Calculated properties

orthorhombic Al11 Sc9 Zr4 (Cmmm) | DFT-r2SCAN | mean Bader charge (Sc): 1.22 e | mean Bader charge (Zr): 0.53 e | mean Bader charge (Al): -1.19 e
CeP5 (P21/m) | DFT-r2SCAN | bulk modulus: 40 GPa